| compound | symmetry | system | method | remark | result | experiment |
|---|---|---|---|---|---|---|
| tetragonal lanthanum oxide fluoride | P4/nmm, #129 | lanthanum self-interstitial | r2SCAN with HSE06 band edges | further charges may be stable | emission width at 300 K (hole capture at charge +2) 0.53 eV | - |
| zinc-blende indium(III) phosphide | - | sulfur–hydrogen defect pair (S_P–H_i) | r2SCAN meta-GGA | - | transition level above valence band (+2/0) 0.54 eV | - |
| C16H16O5S | P-1, #2 | chlorine atom occupying an oxygen lattice site, Wyckoff 2i, x = 0.1, y = 0.23, z = 0.45, at equilibrium with the decomposition phases | r2SCAN+rVV10 with HSE06 band edges | further charges may be stable | formation energy with Fermi level at valence band top (charge +1) -0.02 eV; formation energy with Fermi level at valence band top (charge 0) 1.04 eV | - |
| HgSe0.5Te0.5 | P3221 | random alloy | r2SCAN+rVV10 | - | mean nearest neighbour distances (Hg–Se) 2.55 Å; mean nearest neighbour distances (Hg–Te) 2.70 Å | - |
| Ge2SeS | Pmc21, #26 | neodymium atom occupying a germanium lattice site, on the 2a site, fractional coordinates 0, 0.11, 0 | r2SCAN+rVV10 with HSE06 band edges | 4f levels left out | transition level above valence band (+1/-1) 1.10 eV; transition level below conduction band (+1/-1) 0.46 eV | - |
| Sr2VN3 | C2/c | W on V's site | HSE06 hybrid DFT | further charges may be stable | transition level above valence band (+1/0) 2.36 eV; transition level below conduction band (+1/0) 0.17 eV | - |
| Nb2O2(SO4)3 | Pna21 | Cl on O's site, site 4a at 0.12 0.65 0.23 | r2SCAN with HSE06 band edges | further charges may be stable | unpaired electrons (charge +1) 0.00; unpaired electrons (charge 0) 1 | - |
| Nb5Bi | Cmmm | (110) surface, ending in half a plane of Bi over Nb | r2SCAN meta-GGA | - | outer atoms move out from slab middle (Bi) 0.04 Å | - |
| Rh0.267Ni0.733Al | Pm-3m, #221 | disordered solid solution | r2SCAN meta-GGA | - | volume 12.2 Å³ per atom | - |
| lanthanum silicide LaSi10 | P63/mmc, #194 | (0001) surface plane, top layer LaSi10, then LaSi10 | r2SCAN meta-GGA | - | surface energy 0.83 J/m² | - |
| Mn2Co3Al intermetallic | Cmmm, #65 | neutral aluminum vacancy, at the Al-rich extreme | r2SCAN meta-GGA | ends as Co on Al's site beside a vacancy of Co | defect formation energy 2.77 eV | - |
| alpha-Si3N4 | P31c | As on Si's site, site 6c at 0.08 0.51 0, in the growth that favours it most | r2SCAN with HSE06 band edges | further charges may be stable | formation energy with Fermi level at valence band top (charge +1) 0.87 eV; formation energy with Fermi level at valence band top (charge 0) 4.70 eV; formation energy with Fermi level at valence band top (charge -1) 7.67 eV; formation energy with Fermi level at valence band top (charge -2) 12.89 eV; formation energy with Fermi level at valence band top (charge -3) 18.09 eV | - |
| CaCr1.5V0.5O4 | P21/c, #14 | disordered solid solution | r2SCAN+U | - | volume 10.3 Å³ per atom | - |
| 2H-aluminium nitride | - | hafnium–zirconium defect pair (Hf_Al–Zr_Al) | r2SCAN meta-GGA | at or just beyond a band edge in HSE06 | transition level above valence band (-1/-2) 5.05 eV | - |
| (101)-oriented dicalcium manganate surface | I4/mmm, #139 | top layer a half-occupied layer of O, then Ca, from the bulk band edges | r2SCAN+U | - | ionization potential 5.13 eV | - |
| Ca3AsN | Pnma | V on Ca's site, site 4c at 0.01 0.25 0.04 | r2SCAN with HSE06 band edges | - | zero phonon line (hole capture at charge +1) 0.89 eV; relaxation energy (hole capture at charge +1) 0.73 eV; mean phonon energy (hole capture at charge +1) 27 meV; lower bound on the Huang Rhys factor (hole capture at charge +1) 26.9; classical barrier to nonradiative capture (hole capture at charge +1) 0.01 eV | - |
| indium aluminum antimonide InAl4Sb5 | Imm2, #44 | self-trapped hole polaron | r2SCAN+rVV10 | no self-trapped carrier was found | trapping energy 0.00 eV | - |
| silver zinc gallium selenide AgZn2GaSe4 | I-42m, #121 | nitrogen atom occupying a selenium lattice site, under the most favorable growth conditions for the defect | r2SCAN with HSE06 band edges | further charges may be stable | formation energy with Fermi level at valence band top (charge +1) 3.96 eV; formation energy with Fermi level at valence band top (charge 0) 3.43 eV; formation energy with Fermi level at valence band top (charge -1) 3.68 eV | - |
| strontium copper hafnium sulfide Sr2Cu2HfS5 | C2/m, #12 | - | r2SCAN meta-GGA | - | calculated band gap 0.40 eV | - |
| V2O4.625Te0.375 | Pmmn, #59 | disordered solid solution | r2SCAN+rVV10 | The cell didn't keep the structure that is given, since its atoms moved up to 1.3 Å from their sites, so its values are those of a distorted form | mean lengths of the given structures bonds (V–O) 1.84 Å; mean lengths of the given structures bonds (V–Te) 2.80 Å | - |
| silver tantalate | R-3c, #167 | small electron polaron | r2SCAN meta-GGA | no self-trapped carrier was found | trapping energy 0.00 eV | - |
| Ba3Mo2O2(PO4)4 | P-1 | (01-1) surface, ending in O (out of BaO2P) over O, BaOP (out of BaO2P) and 2 O | r2SCAN+U | - | surface energy 0.55 J/m² | - |
| (211)-oriented CsCl-type caesium iodide surface | - | top layer a half-occupied layer of CsI, then CsI, from the bulk band edges | r2SCAN+rVV10 | - | ionization potential 5.46 eV | CsI (Pm-3m): ionisation energy 6.45 eV (photoelectric threshold) |
| Co3AsO8 | C2/m | (20-1) surface, ending in half a plane of Co over 4 O, from the bulk band edges | r2SCAN+U | - | electron affinity 4.25 eV | - |